DFT results

La$_2$CuGe$_6$ [Amm2]; r²SCAN; optical dielectric constant (real part, 633 nm): -4.0; absorptive part ε$_2$ of the complex permittivity for 633 nm light: 15